Calculated properties

r²SCAN predicts that Na2TiF6 (space group P-31m) has a maximum zone-centre phonon frequency ω_max of the modelled cell of 604.0 cm^-1.

PET-MAD-S 1.6 (machine-learned potential) predicts that InBiV2O8 (space group I-4m2) has a maximum zone-centre phonon frequency ω_max of the modelled cell of 906.0 cm^-1.

PBEsol gives Hf2SbAsBi2 (space group P4mm) a maximum zone-centre phonon frequency ω_max of the modelled cell of 181.6 cm^-1 and a formation energy referenced to the P4/nmm phases of HfAsBi and HfSbBi of 29.84 meV atom⁻¹.

r²SCAN predicts that AlCl3 (space group R-3c) has a maximum zone-centre phonon frequency ω_max of the modelled cell of 363.1 cm^-1.

PET-OMAD-S (machine-learned potential) predicts that Rb2LuGaCl6 (space group R-3) has a maximum zone-centre phonon frequency ω_max of the modelled cell of 259.0 cm^-1.

SevenNet-0 (machine-learned potential) predicts that Cd2SiO4 (space group Pbam) has a maximum zone-centre phonon frequency ω_max of the modelled cell of 728.9 cm^-1.

EAM (force field) predicts that Ti2FeAl3 (space group R-3m) (remark: doubtful: it relaxed to a cell whose proportions differ from the given one's by over 8%) has a maximum zone-centre phonon frequency ω_max of the modelled cell of 446.4 cm^-1.

PBEsol predicts that Li2Ag2SeS (space group Pm) has a maximum zone-centre phonon frequency ω_max of the modelled cell of 402.5 cm^-1 and a formation energy referenced to the Pmn21 phases of LiAgS and LiAgSe of 3.035 meV atom⁻¹.